the reactant complex of the gas-phase ligand exchange TaH3Cp2 + AlCl3 → TaH2Cp2Cl + AlHCl2 (multiplicity: singlet) was studied in ωB97X-D3(BJ), where its d(Al–H) for the bond formed by the reaction equals 1.67 Å and its Mayer bond order (MBO) of the Al–H bond created during the reaction equals 0.37.